Simulation summary

CsRb2TaS2Se2 [Fmm2, #42] by AM05 → conduction-band effective mass 1.09 mₑ
SbSeCl [P21/m], sheet, 3 layers by PBEsol+D3(BJ) → conduction-band effective mass 0.24 mₑ
Rb2KOCl [Cmcm, #63] by AM05 → conduction-band effective mass 0.39 mₑ
BaCaSnP2 [Cmc21, #36] by r²SCAN (remark: doubtful) → conduction-band effective mass 0.34 mₑ
PbAl2S4 [P4/nbm, #125] by r²SCAN → conduction-band effective mass 0.55 mₑ
HfSHBr [R3m, #160], nanosheet, 2L by GGA-PBEsol (remark: doubtful: the result may have an error that comes from the set-up or the analysis) → conduction-band effective mass 2.82 mₑ
ordered AlAs0.6Sb0.4 [Imm2, #44] by SCAN → conduction-band effective mass 0.33 mₑ
MoOICl3 [P1, #1] by LDA → conduction-band effective mass 0.97 mₑ